DD-PBE0 on HSE06 geometries predicts that the point defect Ru(i) in monoclinic hafnia (charge -1, spin 1/2, about C1 symmetry, nucleus: Hf with 7 O at 2.06 to 2.32 Å and 1 Ru at 2.68 Å, 2.68 Å from the atom with the most spin) (remark: hardly checked against measurements for such a metal; this charge is never the stable one; the isotropic part lacks core polarization) has a Hf-177 isotropic HFCC of 9.83 MHz and an axial part (A∥ − A_iso)/2 of the ¹⁷⁷Hf hyperfine tensor of 1.59 MHz.